* MgBeSe<sub>2</sub> (No. 122): r2SCAN volumetric mass density 3.72 g/cm^3, decomposition energy (negative if stable) 44 meV/atom, cohesion energy 3.80 eV atom⁻¹
* RbSnBi (I-42d): r2SCAN volumetric mass density 5.78 g/cm^3, decomposition energy (negative if stable) 5 meV/atom, cohesion energy 2.44 eV atom⁻¹
* LiCuBe<sub>6</sub>Al (No. 109): r2SCAN volumetric mass density 2.94 g/cm^3, decomposition energy (negative if stable) 21 meV/atom, cohesion energy 3.62 eV atom⁻¹, density of states at the Fermi level 0.23 per eV per atom
* NiNbSbO<sub>6</sub> (No. 102): r2SCAN+U volumetric mass density 6.02 g/cm^3, decomposition energy (negative if stable) 28 meV/atom
* RbNbO2F2 (Pc): r2SCAN volumetric mass density 4.32 g/cm^3, cohesion energy 5.54 eV atom⁻¹
* GeS (Cmc21): r2SCAN+D4 volumetric mass density 4.02 g/cm^3, decomposition energy (negative if stable) 24 meV/atom; vs observed: GeS (amorphous): density = 3.31 g/cm³
* PN3H6F2 (R32): r2SCAN+rVV10 volumetric mass density 1.80 g/cm^3, decomposition energy (negative if stable) 42 meV/atom, cohesion energy 3.75 eV atom⁻¹
* Sc2Si2O7 (P-1): r2SCAN+rVV10 volumetric mass density 3.65 g/cm^3, cohesion energy 6.88 eV atom⁻¹; vs observed: Sc2Si2O7 (C2/m): density = 3.39 g/cm³
* U8TiMo2Ru (Pmmm): LDA volumetric mass density 18.22 g/cm^3, decomposition energy (negative if stable) 57 meV/atom, density of states at the Fermi level 1.17 per eV per atom
* AsS<sub>2</sub> (No. 4): r2SCAN+rVV10 volumetric mass density 3.39 g/cm^3, decomposition energy (negative if stable) 18 meV/atom, cohesion energy 3.20 eV atom⁻¹
* Ba<sub>2</sub>Hg(BO<sub>3</sub>)<sub>2</sub> (No. 15): r2SCAN volumetric mass density 4.72 g/cm^3, decomposition energy (negative if stable) 44 meV/atom, cohesion energy 5.55 eV atom⁻¹
* Hg<sub>3</sub>HfTe<sub>2</sub>Br<sub>6</sub> (No. 164): r2SCAN+rVV10 volumetric mass density 6.29 g/cm^3, decomposition energy (negative if stable) -14 meV/atom, cohesion energy 2.81 eV atom⁻¹
* K6ZnGa4Ge17Si12 (F-43m): r2SCAN volumetric mass density 4.03 g/cm^3, decomposition energy (negative if stable) 25 meV/atom, cohesion energy 3.62 eV atom⁻¹
* BiB3O6 (P21), no spin: r2SCAN volumetric mass density 6.31 g/cm^3, cohesion energy 6.08 eV atom⁻¹; vs observed: BiB3O6 (α, C2): density = 5.033 g/cm³ (single crystal)
* B4AsP3 (I-42m): r2SCAN volumetric mass density 3.61 g/cm^3, decomposition energy (negative if stable) 13 meV/atom, cohesion energy 5.11 eV atom⁻¹
* Y<sub>3</sub>Si<sub>6</sub>N<sub>11</sub> (No. 100): r2SCAN volumetric mass density 4.12 g/cm^3, decomposition energy (negative if stable) -44 meV/atom, cohesion energy 6.19 eV atom⁻¹